Simulation summary

kinetic Monte Carlo on r²SCAN (VASP) predicts that O on Pd(111) exposed to 300 L O2 at 600 K has a surface coverage of O atoms of 0.23 ML.

kinetic Monte Carlo on BEEF-vdW (VASP) predicts that O on Ta(110) exposed to 300 L O2 at 600 K has a surface coverage of O atoms of 1 ML.

kinetic Monte Carlo on r²SCAN (VASP, hop ceiling: 0.16) predicts that O on Co(0001) exposed to 100 L O2 at 250 K has a surface coverage of O atoms of 0.36 ML.

kinetic Monte Carlo on BEEF-vdW (VASP) gives oxygen on a monolayer of Pd on Ru(0001), after 1 L of O2 at 450 K a surface coverage of O atoms of 0.00 ML.

kinetic Monte Carlo on PET-MAD (a learned potential) gives O on Ir(111) exposed to 100 L O2 at 300 K a surface coverage of O atoms of 0.67 ML.

kinetic Monte Carlo on r²SCAN (VASP) gives chemisorbed O on 1 ML Mo/W(110) after dosing 100 L of O2 at 400 K a surface coverage of O atoms of 0.73 ML.

kinetic Monte Carlo on r²SCAN (VASP) predicts that chemisorbed O on 1 ML Rh/Pt(111) after dosing 3 L of O2 at 600 K has a surface coverage of O atoms of 0.10 ML.

kinetic Monte Carlo on BEEF-vdW (VASP) gives O on Pt(111) exposed to 3 L O2 at 350 K a surface coverage of O atoms of 0.00 ML.

kinetic Monte Carlo on the mean of r²SCAN and BEEF-vdW gives O on Ti(0001) exposed to 1000 L O2 at 250 K (remark: a bulk oxide is more stable) a surface coverage of O atoms of 1 ML.

kinetic Monte Carlo on BEEF-vdW (VASP) predicts that oxygen on a monolayer of Pt on Ru(0001), after 10 L of O2 at 450 K has a surface coverage of O atoms of 0.00 ML.

kinetic Monte Carlo on BEEF-vdW (VASP, hop ceiling: 5) gives O on Rh(111) exposed to 4.6 L O2 at 450 K a surface coverage of O atoms of 0.34 ML.

kinetic Monte Carlo on BEEF-vdW (VASP) gives oxygen on Os(0001), after 1000 L of O2 at 250 K a surface coverage of O atoms of 0.70 ML.

kinetic Monte Carlo on r²SCAN (VASP) predicts that O on Mo(110) exposed to 116 L O2 at 400 K has a surface coverage of O atoms of 0.79 ML.

kinetic Monte Carlo on r²SCAN (VASP) predicts that oxygen on a monolayer of Pd on Pt(111), after 1000 L of O2 at 250 K has a surface coverage of O atoms of 0.24 ML.

kinetic Monte Carlo on the mean of r²SCAN and BEEF-vdW predicts that O on Ni(111) exposed to 30 L O2 at 200 K (remark: a bulk oxide is more stable) has a surface coverage of O atoms of 0.47 ML.

kinetic Monte Carlo on BEEF-vdW (Quantum ESPRESSO, runs: 48) predicts that oxygen on Ru(0001), after 3 L of O2 at 300 K has a surface coverage of O atoms of 0.50 ML.

kinetic Monte Carlo on the mean of r²SCAN and BEEF-vdW predicts that O on Nb(110) exposed to 100 L O2 at 350 K (remark: a bulk oxide is more stable) has a surface coverage of O atoms of 1 ML.

kinetic Monte Carlo on r²SCAN (VASP) predicts that chemisorbed O on 1 ML Rh/Ir(111) after dosing 300 L of O2 at 600 K has a surface coverage of O atoms of 0.53 ML.

kinetic Monte Carlo on BEEF-vdW (VASP) predicts that chemisorbed O on 1 ML Pt/Ir(111) after dosing 3 L of O2 at 350 K has a surface coverage of O atoms of 0.00 ML.

kinetic Monte Carlo on the mean of r²SCAN and BEEF-vdW predicts that O on Re(0001) exposed to 3 L O2 at 200 K (remark: a saddle wasn't confirmed) has a surface coverage of O atoms of 0.54 ML.